Computed values

HSE06 gives Ru on Al's site in In3AlAs4 (space group P-43m) (an ordered alloy) a maximum stable charge state of 1 e and a lowest stable net charge of 0.00 e.

HSE06 gives Co on Ga's site in zinc-blende GaAs (space group F-43m) (remark: this method missed its lab check) a maximum stable charge state of 0.00 e and a lowest stable net charge of -1 e.

DD-RSH-CAM predicts that an interstitial manganese atom (Mn$_{i}$) in baddeleyite-type hafnium oxide (remark: a lower state may be missing; a charge may not be stable; the carriers may be the host's own; this method missed its lab check) has a maximum stable charge state of 4 e.

HSE06 gives Gd on Si's site in ZrSiO4 (space group I41/amd) (remark: the carriers may be the host's own; a charge may not be stable; not checked against measurements) a maximum stable charge state of 3 e.

r²SCAN with HSE06 band edges predicts that a copper-for-germanium substitution (Cu$_{Ge}$) in zinc-blende GeSi (space group F$\bar{4}$3m) (remark: a further charge may be stable; this method missed its lab check) has a maximum stable charge state of 0.00 e and a lowest stable net charge of -2 e.

HSE06 gives interstitial Cr in α-GeSe (space group Pnma) (remark: a lower state may be missing; a further charge may be stable; this method missed its lab check) a maximum stable charge state of 2 e and a lowest stable net charge of 0.00 e.

DD-RSH-CAM gives Re on Si's site in α-quartz SiO2 (space group P3221) (remark: a further charge may be stable; the carriers may be the host's own; a charge may not be stable) a maximum stable charge state of 3 e.

r²SCAN+rVV10 with HSE06 band edges gives a niobium-for-tungsten substitution (Nb$_{W}$) in 2H-tungsten diselenide (space group P6$_3$/mmc) (remark: this method missed its lab check) a maximum stable charge state of 0.00 e and a lowest stable net charge of -1 e.

HSE06 gives an interstitial chromium atom (Cr$_{i}$) in Al$_7$InN$_8$ (space group Cm) (chemically ordered alloy) (remark: a lower state may be missing; a further charge may be stable; this method missed its lab check) a maximum stable charge state of 3 e and a lowest stable net charge of 0.00 e.

r²SCAN with HSE06 band edges predicts that interstitial Mn in monoclinic ZrO2 (space group P21/c) (remark: a lower state may be missing; a further charge may be stable) has a maximum stable charge state of 4 e.

r²SCAN+rVV10 with HSE06 band edges predicts that Au on W's site in 2H-WS2 (space group P63/mmc) has a maximum stable charge state of 1 e.

r²SCAN+rVV10 with HSE06 band edges predicts that a sulfur-for-antimony substitution (S$_{Sb}$) in zinc-blende gallium antimonide (space group F$\bar{4}$3m) (remark: a further charge may be stable; this method missed its lab check) has a maximum stable charge state of 1 e and a lowest stable net charge of 0.00 e.

r²SCAN+rVV10 with HSE06 band edges predicts that interstitial As in Ge4Se3S (space group P-1) (an ordered alloy) (remark: a lower state may be missing; a charge may not be stable; a further charge may be stable) has a maximum stable charge state of 3 e.

r²SCAN with HSE06 band edges gives F on O's site in B-Nb2O5 (space group C2/c) (on the 8f site with 2 Nb neighbours at a mean 1.94 Å) (remark: a further charge may be stable; this method missed its lab check) a maximum stable charge state of 1 e and a lowest stable net charge of 0.00 e.

DD-RSH-CAM predicts that an interstitial chlorine atom (Cl$_{i}$) in beta-gallium oxide (remark: a lower state may be missing; this method missed its lab check) has a maximum stable charge state of 1 e and a lowest stable net charge of -1 e.

DD-RSH-CAM gives a germanium-for-lead substitution (Ge$_{Pb}$) in tetragonal perovskite lead titanate (remark: a further charge may be stable) a maximum stable charge state of 2 e and a lowest stable net charge of 0.00 e.

r²SCAN with HSE06 band edges predicts that a chlorine-for-oxygen substitution (Cl$_{O}$) in magnesium aluminate spinel (space group Fd$\bar{3}$m) (remark: a further charge may be stable; this method missed its lab check) has a maximum stable charge state of 1 e and a lowest stable net charge of 0.00 e.

r²SCAN with HSE06 band edges predicts that a germanium-for-zinc substitution (Ge$_{Zn}$) in wurtzite zinc oxide (space group P6$_3$mc) (remark: a further charge may be stable) has a maximum stable charge state of 2 e and a lowest stable net charge of 0.00 e.

HSE06 predicts that Sn on Se's site in monoclinic As2Se3 (space group P21/c) (on the 4e site with 2 As neighbours at a mean 2.41 Å) (remark: a further charge may be stable) has a maximum stable charge state of 2 e.

DD-RSH-CAM predicts that a fluorine-for-oxygen substitution (F$_{O}$) in wurtzite beryllium oxide (space group P6$_3$mc) (remark: the carriers may be the host's own; a further charge may be stable; this method missed its lab check) has a maximum stable charge state of 1 e and a lowest stable net charge of -1 e.

r²SCAN with HSE06 band edges gives C on Y's site in YAG (Y3Al5O12) (space group Ia-3d) (remark: this method missed its lab check) a maximum stable charge state of 1 e.

r²SCAN with HSE06 band edges predicts that an erbium-for-tantalum substitution (Er$_{Ta}$) in B-tantalum pentoxide (remark: a further charge may be stable) has a maximum stable charge state of 0.00 e and a lowest stable net charge of -2 e.

DD-RSH-CAM gives an interstitial ruthenium atom (Ru$_{i}$) in 2H-molybdenum diselenide (remark: a lower state may be missing; this method missed its lab check) a maximum stable charge state of 2 e.

HSE06 gives Ag on Ti's site in anatase TiO2 (space group I41/amd) (remark: a charge may not be stable; a further charge may be stable) a maximum stable charge state of 3 e.